Simulation summary

CH3CCCCH2(ads) → CH3CCCCH(ads) + H(ads) on the Mo(110) surface / harmonic transition-state theory on rev-vdW-DF2 (remark: this method missed its lab check on barriers) / log10 of the forward rate coefficient in s⁻¹ at 200 °C: 9.9 / log10 of the forward rate coefficient in s⁻¹ at 300 °C: 10.4 / log10 of the forward rate coefficient in s⁻¹ at 400 °C: 10.7 / log10 of the reverse rate constant in s⁻¹ at 300 °C, per site at unit coverages: 3.4
cyclo[CH(SiI2)CHCHCHCH]* dissociation to (Cp)* and SiI2* over the Si-terminated hexagonal MoSi2(10-11) surface / harmonic transition-state theory on r²SCAN+rVV10//rev-vdW-DF2 (remark: the same calculation in rev-vdW-DF2 missed its lab check on barriers; the surface itself rearranges) / log10 of the forward rate coefficient in s⁻¹ at 200 °C: 3.5 / log10 of the forward rate coefficient in s⁻¹ at 300 °C: 5.3 / log10 of the forward rate coefficient in s⁻¹ at 400 °C: 6.6 / log10 of the reverse rate constant in s⁻¹ at 300 °C, per site at unit coverages: 4.4
reaction Ru(acac)2(CO)2* → Ru(acac)(CO)2* + acac* on Ru(0001) precovered with 1.3 acac per nm², 1.59 nm² cell, acac: acetylacetonate / harmonic transition-state theory on r²SCAN+rVV10//rev-vdW-DF2 (remark: the same calculation in rev-vdW-DF2 missed its lab check on clean surfaces' barriers; the barrier may be too high, as the path starts above the reactants' lowest state; the saddle is mainly another motion than the bond's breaking; may be too fast, as any rise to the separated fragments isn't counted) / log10 of the forward rate coefficient in s⁻¹ at 200 °C: 2.2 / log10 of the forward rate coefficient in s⁻¹ at 300 °C: 4.2 / log10 of the forward rate coefficient in s⁻¹ at 400 °C: 5.7
reaction CN* → C* + N* on Ni-terminated δ-Ni2Si(100) (axes b < a < c) / harmonic transition-state theory on rev-vdW-DF2 (remark: this method missed its lab check on barriers; the surface itself rearranges; a much lower path may exist) / log10 of the forward rate coefficient in s⁻¹ at 200 °C: -17.4 / log10 of the forward rate coefficient in s⁻¹ at 300 °C: -12.2 / log10 of the forward rate coefficient in s⁻¹ at 400 °C: -8.5 / log10 of the reverse rate constant in s⁻¹ at 300 °C, per site at unit coverages: 0.9